Computed values

ordered TlCl<sub>0.5</sub>I<sub>0.5</sub> (Amm2) by rev-vdW-DF2 => lattice constant a 5.022 Å, lattice constant b 4.525 Å, lattice constant c 12.51 Å, density 6.674 g/cm³, mean distance to the nearest neighbour 3.137 Å, shortest distance from I to its first shell of neighbours 3.304 Å
Pb2ZrTiO6 (P4mm) by PBEsol => hole mass (harmonic mean over directions) 0.524 m_e
TiMoAl<sub>4</sub> (Amm2) by PET-OMat-S (machine-learned potential) => volume 15.5 Å³ per atom
SnTiSSe<sub>3</sub> (P3m1) by PBE+D3(BJ) => density of states within about 0.2 eV of the Fermi level 0.162 states/eV per atom